Computed values

According to PBEsol+DMFT, the (110) surface of MoPt2Ag (space group P4/mmm) (3.9 Å film) has a largest lasting moment of a d shell in the paramagnet of 0.216 μB, a largest instantaneous moment of a d shell of 1.814 μB and a mass enhancement of the quasiparticles of 1.089.

At the PBEsol+DMFT level, the (001) surface of Mn2Ge (space group I4/mmm) (12.3 Å film) shows a largest lasting moment of a d shell in the paramagnet of 3.641 μB and a largest instantaneous moment of a d shell of 3.765 μB.